First-principles data

r2SCAN predicts that Y3CoAl3Si2 [P-62m, #189] has an incompressibility of 101 GPa.
r2SCAN predicts that Y6TeS12 [R-3, #148] has an unscreened Drude plasma energy of 0.44 eV, a minimum unscreened plasma energy over polarizations of 0.36 eV, a lowest-energy plasmon of 18.25 eV, a fraction of incident sunlight absorbed by an opaque specimen of 74 %, a daylight transmittance of a 10 nm film of 77 % and a width of the hyperbolic region of 0.00 eV.